First-principles data

DFT (r2SCAN) gives BaAg2F8 (I422) (remark: doubtful) an electron effective mass m* of 4.75 mₑ. DFT (PBEsol) gives Sn2Ge2PAs3 (C2) an electronic DOS in a window of about ±0.2 eV centered on the Fermi energy of 0.289 states/eV per atom. DFT (PBEsol) predicts that ordered Hf0.75Zr0.25C (Pmmm) has a Debye temperature (elastic) of 576.1 K. hybrid DFT (HSE06) gives PdTl2Cl6 (Fm-3m) a theoretical band gap Eg of 2.28 eV.